compound	space group	case	method	surface formation energy [J m-2]
Sr5Si2N6	C2/c	(11-2) surface plane	r2SCAN meta-GGA	0.91
TaNbC	P3m1	(01-11) surface plane	r2SCAN meta-GGA	2.58
Ta5Ni	C2/m	(201) surface, no spin	r2SCAN meta-GGA	2.58
Hf2In	I4/mcm	(312) surface plane	r2SCAN+rVV10	1.81
Cs2CaH4	I4/mmm	(001) surface plane	r2SCAN+rVV10	0.17
gamma-In2Se3	P61	(10-11) surface	r2SCAN meta-GGA	0.35
Rb2ZnSnS4	I-4	(130) surface plane	r2SCAN meta-GGA	0.39
Ta3Zn3N	Fd-3m	(110) surface plane	r2SCAN meta-GGA	2.41
Y5ScN6	C2/m	(131) surface plane	r2SCAN+rVV10	1.33
LiCuIn2Se4	I-4	(102) surface	r2SCAN meta-GGA	0.48
Cu3AsSe2S2	C2	(11-1) surface plane	r2SCAN meta-GGA	0.33
Mo3MnB4	Pm	(11-2) surface plane	r2SCAN meta-GGA	2.68